## NiMn2Cr2O8 in P-1, #2
r2SCAN meta-GGA results
ρ: 5.33 g/cm³
E_hull (compound itself excluded from the hull): 63 meV/atom
atomization energy per atom: 5.15 eV/atom